Computed values

aqueous [WO3(C9H6NO)(OH)]²⁻, distorted octahedral, singlet, ligand bound by 1 phenolic O and 1 ring N; ligand, in any protonation state: 8-hydroxyquinolinate; B3LYP-D4/C-PCM with no outer waters; computed W–O(phenol) bond length: 2.182 Å; W–N(ring) bond length: 2.395 Å; d_min(W=O): 1.782 Å; longest W–oxo distance: 1.799 Å; d(W–OH): 2.093 Å